First-principles data

With DFT-r2SCAN, we obtain for the (100) surface of YPd3Au4 (I4/mmm) (10.2 Å film) a workfunction of 4.5 eV.

Calculations on CsF$_{5}$Rb$_{4}$(100) (C2/m, No. 12) (film thickness 17.4 Å) with DFT-r2SCAN yield a CBM depth below vacuum of 0.7 eV.

With PET-OMAD-S (machine-learned potential), we obtain for Al$_{3}$As$_{3}$In$_{2}$NSb (Cm, No. 8) an E$_{f}$ of -0.2 eV per atom.

With OFR2, we obtain for Ge$_{3}$Hf$_{4}$Mo (I4/mcm, No. 140) a DOS within ~0.4 eV of E$_{F}$ of 0.531 states/eV per atom.